Simulation summary

Compound	Method	Remark	Result
coherently strained Pb on W(100)	RPBE	the same calculation in r2SCAN+rVV10 missed its lab check on wetting	energy change per atom on transferring metal from its unstrained bulk to monolayer 1 (negative when it wets) -1.17 eV; layer 2 addition energy per atom, relative to the equilibrium bulk metal 0.16 eV; change in surface energy on adding the first monolayer, relative to the bulk metal -1.83 J m⁻²; average energy per atom to desorb the whole first monolayer as free atoms 3.67 eV
coherently strained Co on Ag(100)	PBEsol	the same calculation in r2SCAN+rVV10 missed its lab check on wetting	energy change per atom on transferring metal from its unstrained bulk to monolayer 1 (negative when it wets) 1.72 eV; layer 2 addition energy per atom, relative to the equilibrium bulk metal -0.34 eV; layer 3 addition energy per atom, relative to the equilibrium bulk metal 0.30 eV; change in surface energy on adding the first monolayer, relative to the bulk metal 3.36 J m⁻²; average energy per atom to desorb the whole first monolayer as free atoms 4.10 eV; energy per atom to bury the first monolayer beneath the top substrate layer -0.62 eV
pseudomorphic V on bare ZrN(100)	rev-vdW-DF2	the same calculation in r2SCAN+rVV10 missed its lab check on wetting	energy change per atom on transferring metal from its unstrained bulk to monolayer 1 (negative when it wets) 1.31 eV; layer 2 addition energy per atom, relative to the equilibrium bulk metal -0.65 eV; layer 3 addition energy per atom, relative to the equilibrium bulk metal 0.09 eV; change in surface energy on adding the first monolayer, relative to the bulk metal 2.00 J m⁻²
pseudomorphic W on Ir(111)	PBEsol	the same calculation in r2SCAN+rVV10 missed its lab check on wetting	energy change per atom on transferring metal from its unstrained bulk to monolayer 1 (negative when it wets) 0.16 eV; layer 2 addition energy per atom, relative to the equilibrium bulk metal 0.36 eV; layer 3 addition energy per atom, relative to the equilibrium bulk metal 0.47 eV; change in surface energy on adding the first monolayer, relative to the bulk metal 0.40 J m⁻²; average energy per atom to desorb the whole first monolayer as free atoms 8.99 eV; energy per atom to bury the first monolayer beneath the top substrate layer -0.95 eV
coherently strained V on Cu(111)	RPBE	the same calculation in r2SCAN+rVV10 missed its lab check on wetting	energy change per atom on transferring metal from its unstrained bulk to monolayer 1 (negative when it wets) 0.83 eV; layer 2 addition energy per atom, relative to the equilibrium bulk metal -0.01 eV; layer 3 addition energy per atom, relative to the equilibrium bulk metal 0.13 eV; change in surface energy on adding the first monolayer, relative to the bulk metal 2.26 J m⁻²; average energy per atom to desorb the whole first monolayer as free atoms 4.01 eV; energy per atom to bury the first monolayer beneath the top substrate layer -0.41 eV
pseudomorphic Ni on bare θ-TaN(0001), ending in Ta	RPBE	the same calculation in r2SCAN+rVV10 missed its lab check on wetting	energy change per atom on transferring metal from its unstrained bulk to monolayer 1 (negative when it wets) -0.57 eV; layer 2 addition energy per atom, relative to the equilibrium bulk metal 0.55 eV; layer 3 addition energy per atom, relative to the equilibrium bulk metal 0.38 eV; change in surface energy on adding the first monolayer, relative to the bulk metal -1.22 J m⁻²; average energy per atom to desorb the whole first monolayer as free atoms 4.70 eV
coherent Ta/MgO(100) film-substrate system, with Ta strained to the bare substrate	PBEsol	the same calculation in r2SCAN+rVV10 missed its lab check on wetting	energy change per atom on transferring metal from its unstrained bulk to monolayer 1 (negative when it wets) 2.47 eV; layer 2 addition energy per atom, relative to the equilibrium bulk metal -0.12 eV; layer 3 addition energy per atom, relative to the equilibrium bulk metal 0.25 eV; change in surface energy on adding the first monolayer, relative to the bulk metal 4.49 J m⁻²; average energy per atom to desorb the whole first monolayer as free atoms 6.46 eV
coherently strained Ta on Au(110)	rev-vdW-DF2	the same calculation in r2SCAN+rVV10 missed its lab check on wetting	energy change per atom on transferring metal from its unstrained bulk to monolayer 1 (negative when it wets) 1.35 eV; layer 2 addition energy per atom, relative to the equilibrium bulk metal 0.05 eV; layer 3 addition energy per atom, relative to the equilibrium bulk metal 0.04 eV; change in surface energy on adding the first monolayer, relative to the bulk metal 1.79 J m⁻²; average energy per atom to desorb the whole first monolayer as free atoms 6.91 eV; energy per atom to bury the first monolayer beneath the top substrate layer -1.22 eV
pseudomorphic Pd on V(100)	rev-vdW-DF2	the same calculation in r2SCAN+rVV10 missed its lab check on wetting	energy change per atom on transferring metal from its unstrained bulk to monolayer 1 (negative when it wets) -1.17 eV; layer 2 addition energy per atom, relative to the equilibrium bulk metal 0.05 eV; layer 3 addition energy per atom, relative to the equilibrium bulk metal 0.11 eV; change in surface energy on adding the first monolayer, relative to the bulk metal -2.12 J m⁻²; average energy per atom to desorb the whole first monolayer as free atoms 5.20 eV; energy per atom to bury the first monolayer beneath the top substrate layer 1.13 eV
coherently strained Re on Rh(100)	PBEsol	the same calculation in r2SCAN+rVV10 missed its lab check on wetting	energy change per atom on transferring metal from its unstrained bulk to monolayer 1 (negative when it wets) 0.56 eV; layer 2 addition energy per atom, relative to the equilibrium bulk metal 0.05 eV; layer 3 addition energy per atom, relative to the equilibrium bulk metal 0.00 eV; change in surface energy on adding the first monolayer, relative to the bulk metal 1.25 J m⁻²; average energy per atom to desorb the whole first monolayer as free atoms 8.23 eV; energy per atom to bury the first monolayer beneath the top substrate layer -1.09 eV
coherently strained Co on Au(111)	RPBE	the same calculation in r2SCAN+rVV10 missed its lab check on wetting	energy change per atom on transferring metal from its unstrained bulk to monolayer 1 (negative when it wets) 1.32 eV; layer 2 addition energy per atom, relative to the equilibrium bulk metal 0.06 eV; layer 3 addition energy per atom, relative to the equilibrium bulk metal 0.46 eV; change in surface energy on adding the first monolayer, relative to the bulk metal 2.78 J m⁻²; average energy per atom to desorb the whole first monolayer as free atoms 3.03 eV; energy per atom to bury the first monolayer beneath the top substrate layer -0.68 eV
coherently strained Pt on V(100)	RPBE	the same calculation in r2SCAN+rVV10 missed its lab check on wetting; the slab's magnetism may be an artefact	energy change per atom on transferring metal from its unstrained bulk to monolayer 1 (negative when it wets) -1.50 eV; layer 2 addition energy per atom, relative to the equilibrium bulk metal 0.24 eV; layer 3 addition energy per atom, relative to the equilibrium bulk metal 0.18 eV; change in surface energy on adding the first monolayer, relative to the bulk metal -2.63 J m⁻²; average energy per atom to desorb the whole first monolayer as free atoms 6.33 eV; energy per atom to bury the first monolayer beneath the top substrate layer 0.67 eV
pseudomorphic Ru on Co(0001)	PBEsol	the same calculation in r2SCAN+rVV10 missed its lab check on wetting	energy change per atom on transferring metal from its unstrained bulk to monolayer 1 (negative when it wets) 0.62 eV; layer 2 addition energy per atom, relative to the equilibrium bulk metal 0.66 eV; layer 3 addition energy per atom, relative to the equilibrium bulk metal 0.67 eV; change in surface energy on adding the first monolayer, relative to the bulk metal 1.91 J m⁻²; average energy per atom to desorb the whole first monolayer as free atoms 7.14 eV; energy per atom to bury the first monolayer beneath the top substrate layer 0.14 eV
coherently strained Rh on Ni(100)	r²SCAN+rVV10	this method missed its lab check on wetting	energy change per atom on transferring metal from its unstrained bulk to monolayer 1 (negative when it wets) 0.21 eV; layer 2 addition energy per atom, relative to the equilibrium bulk metal 0.50 eV; layer 3 addition energy per atom, relative to the equilibrium bulk metal 0.36 eV; change in surface energy on adding the first monolayer, relative to the bulk metal 0.55 J m⁻²; average energy per atom to desorb the whole first monolayer as free atoms 5.58 eV; energy per atom to bury the first monolayer beneath the top substrate layer 0.17 eV
pseudomorphic Al on Os(0001)	RPBE	the same calculation in r2SCAN+rVV10 missed its lab check on wetting	energy change per atom on transferring metal from its unstrained bulk to monolayer 1 (negative when it wets) -0.86 eV; layer 2 addition energy per atom, relative to the equilibrium bulk metal -0.23 eV; layer 3 addition energy per atom, relative to the equilibrium bulk metal 0.15 eV; change in surface energy on adding the first monolayer, relative to the bulk metal -2.08 J m⁻²; average energy per atom to desorb the whole first monolayer as free atoms 4.02 eV; energy per atom to bury the first monolayer beneath the top substrate layer 0.23 eV
coherently strained Ta on Mg(0001)	rev-vdW-DF2	the same calculation in r2SCAN+rVV10 missed its lab check on wetting	energy change per atom on transferring metal from its unstrained bulk to monolayer 1 (negative when it wets) 2.05 eV; layer 2 addition energy per atom, relative to the equilibrium bulk metal -0.21 eV; layer 3 addition energy per atom, relative to the equilibrium bulk metal 0.32 eV; change in surface energy on adding the first monolayer, relative to the bulk metal 3.73 J m⁻²; average energy per atom to desorb the whole first monolayer as free atoms 6.21 eV; energy per atom to bury the first monolayer beneath the top substrate layer -0.86 eV